Computed values

cubic CoSi (100)/loellingite FeAs2 (101) stack
functional: r2SCAN+rVV10
shortest distance across: 2.27 Å
interface dipole: -0.33 eV

film of tetragonal Ga2AsP (100) [zincblende (110)] on cubic CuCl (110)
functional: HSE
remark: this method missed its lab check
valence offset (film less substrate): 0.36 eV
conduction offset (film less substrate): -0.23 eV